* RuRhPt intermetallic in Imm2, orthorhombic: r2SCAN Rh–Pt nearest-neighbor distance 2.66 angstrom, Ru–Rh nearest-neighbor distance 2.68 angstrom
* Cl1 O3 Rb1 in R3m, rhombohedral: r2SCAN average Bader volume of Rb 26.1 Å^3, average Bader volume of Cl 11.1 Å^3, average Bader volume of O 16.4 Å^3
* CsNa2TlCl6 (cesium sodium thallium chloride) in R3, rhombohedral: r²SCAN+rVV10 energy above the convex hull 52 meV atom⁻¹, cohesive energy E_c 3.03 eV/atom, calculated density 3.51 g/cc, E_form (SOC) -1.692 eV/atom
* Sr3In2Ge (strontium indium germanide) in Cmcm, orthorhombic: r2SCAN ⟨q_Bader⟩(Sr) 1.33 e, ⟨q_Bader⟩(In) -1.17 e, ⟨q_Bader⟩(Ge) -1.65 e